First-principles data

## amorphous In-Ga oxide (In:Ga = 2:1), Ga atom (bonded to 4 O at 1.80 to 1.89 Å) (the lower in coupling of 2 such), defect-free, quenched sample 1
HSE06 on r2SCAN geometries results
remark: such values missed their lab check; a learned potential made the glass; the sign means little, as η is near 1
⁷¹Ga quadrupolar coupling constant C_Q: 18.6 MHz